monoclinic Sc-Rh-Pt compound Sc4Rh2Pt3 in C2/m was studied in DFT-r2SCAN, where its mean Bader charge (Sc) equals 1.61 e, its mean Bader charge (Rh) equals -1.05 e and its mean Bader charge (Pt) equals -1.44 e.
Sc4Ni2Rh in R-3m was studied in DFT-r2SCAN, where its mean Bader charge (Sc) equals 1.44 e, its mean Bader charge (Ni) equals -1.95 e and its mean Bader charge (Rh) equals -1.86 e.
Within DFT-r2SCAN, cubic Y-Ru-Ir compound Y2RuIr in Fm-3m is found to have a mean Bader charge (Y) of 1.60 e, a mean Bader charge (Ru) of -1.27 e and a mean Bader charge (Ir) of -1.94 e.
CaYAg6 in Pm-3 was studied in DFT-r2SCAN, where its mean Bader charge (Ca) equals 1.36 e, its mean Bader charge (Y) equals 1.68 e and its mean Bader charge (Ag) equals -0.51 e.
monoclinic PtSO4 in Cc was studied in r²SCAN+rVV10, where its mean Bader charge (Pt) equals 1.07 e, its mean Bader charge (S) equals 4.05 e and its mean Bader charge (O) equals -1.28 e.
Within DFT-r2SCAN, SrRuSn3 in I4mm is found to have a mean Bader charge (Sr) of 1.40 e, a mean Bader charge (Ru) of -0.95 e and a mean Bader charge (Sn) of -0.15 e.
Within DFT-r2SCAN, Ti3NbFe in C2/m is found to have a mean Bader charge (Ti) of 0.62 e, a mean Bader charge (Nb) of -0.52 e and a mean Bader charge (Fe) of -1.34 e.
Ba4AgInSe6 in P21/c was studied in r²SCAN+rVV10, where its mean Bader charge (Ag) equals 0.21 e, its mean Bader charge (Ba) equals 1.45 e, its mean Bader charge (In) equals 1.05 e and its mean Bader charge (Se) equals -1.18 e.
Within DFT-r2SCAN, orthorhombic La-Rh-Ga compound La3Rh2Ga2 in Pbcm is found to have a mean Bader charge (La) of 1.27 e, a mean Bader charge (Rh) of -1.25 e and a mean Bader charge (Ga) of -0.65 e.
rhombohedral YBiNi2O6 (yttrium bismuth nickel oxide) in R3 was studied in r²SCAN+U, where its mean Bader charge (Y) equals 2.27 e, its mean Bader charge (Bi) equals 2.54 e, its mean Bader charge (Ni) equals 1.31 e and its mean Bader charge (O) equals -1.24 e.
monoclinic Ca-Zn-Ga compound Ca8Zn2Ga in C2/m was studied in DFT-r2SCAN, where its mean Bader charge (Ca) equals 1.15 e, its mean Bader charge (Zn) equals -3.00 e and its mean Bader charge (Ga) equals -3.19 e.
Within DFT-r2SCAN, orthorhombic LaSc2S4 (lanthanum scandium sulfide) in Cmcm is found to have a mean Bader charge (La) of 1.86 e, a mean Bader charge (Sc) of 1.79 e and a mean Bader charge (S) of -1.36 e.
orthorhombic Y4As3Te in Pmmm was studied in r²SCAN+rVV10, where its mean Bader charge (Y) equals 1.78 e, its mean Bader charge (As) equals -1.90 e and its mean Bader charge (Te) equals -1.44 e.
rhombohedral Sc8CO3N4 in R-3m was studied in DFT-r2SCAN, where its mean Bader charge (Sc) equals 1.81 e, its mean Bader charge (C) equals -2.18 e, its mean Bader charge (O) equals -1.51 e and its mean Bader charge (N) equals -1.94 e.
LiBa2CuH6 in Fm-3m was studied in DFT-r2SCAN, where its mean Bader charge (Li) equals 0.86 e, its mean Bader charge (Ba) equals 1.35 e, its mean Bader charge (Cu) equals 0.34 e and its mean Bader charge (H) equals -0.65 e.
trigonal K3AgMn2Br9 (potassium silver manganese bromide) in P-3m1 was studied in r²SCAN+U+rVV10, where its mean Bader charge (K) equals 0.89 e, its mean Bader charge (Ag) equals 0.63 e, its mean Bader charge (Mn) equals 1.38 e and its mean Bader charge (Br) equals -0.67 e.